Computed values

According to r2SCANh, PbMg₂₆Se₂₇ in Fm3̄m, no. 225 has a net moment of 0.0 μB per atom. According to r2SCAN+rVV10, Nd₂ZnSb₄ in P4̄m2, no. 115 has an energy of formation of -0.9 eV per atom.